At the DFT-r2SCAN level, an O vacancy with added H and OH near the interface of SiO2 on Si0.75Ge0.25(001) strained to Si (0.3 Å deep in Si0.75Ge0.25, measured from interface 1) (remark: one site in one model; a lower structure may be missing; not checked against measurements) shows a binding energy (positive if bound) relative to a free H atom and a free OH radical (charge 0 before and after) of 6.60 eV, a binding energy (positive if bound) relative to a free H atom and a free OH radical (Fermi level at the VBM of Si0.75Ge0.25) of 6.60 eV, a binding energy (positive if bound) relative to a free H atom and a free OH radical (Fermi level at mid-gap of Si0.75Ge0.25) of 6.60 eV and a binding energy (positive if bound) relative to a free H atom and a free OH radical (Fermi level at the CBM of Si0.75Ge0.25) of 6.60 eV.
According to DFT-r2SCAN, a regular C-C bond with added H and OH near the interface of SiO2 on the polar faces of 4H-SiC (model 4) (1.1 Å into the 4H-SiC from interface 1, the Si face, (0001), of 4H-SiC against SiO2) (remark: one site in one model; a lower structure may be missing; the defect moves or rebonds away from this site; a nearby site is lower; a lower state of another sort isn't counted; not checked against measurements) has a binding energy (positive if bound) relative to a free H atom and a free OH radical (Fermi level at the VBM of 4H-SiC) of 4.39 eV.